First-principles data

Compound; Space group; Method; Elastic shear modulus [GPa]; Young's modulus E [GPa]; measured
MgHf6B8C3; P-3m1, no. 164; r2SCAN+rVV10; 186; 436; -
Zr3Ru; P4/mmm; DFT (r2SCAN); 59; 152; -
barium zincate (BaZnO2); P3_121, no. 152; DFT (r2SCAN); 36; 97; -
Ca4Bi3Sb; P3m1, no. 156; DFT (PBEsol); 17; 44; -
B1 titanium carbide; -; DFT (r2SCAN); 193; 466; shear modulus = 182 GPa (cubic, 293 K, polycrystal average from single-crystal data), Young's modulus = 430 GPa (whisker)
Ca2Hf3O8; C2/m, no. 12; DFT (r2SCAN); 55; 144; -
CaY3Si8; P-4m2, no. 115; DFT (r2SCAN); 34; 90; -
PbY2TiTa2O12; P-1, no. 2; DFT (r2SCAN); 71; 185; -